We ran r2SCAN meta-GGA on magnesium zinc sulfide (Mg2ZnS3) in Cc, #9 and found that its calculated Kane energy parameter of the lowest vertical band-to-band transition is 10.94 eV.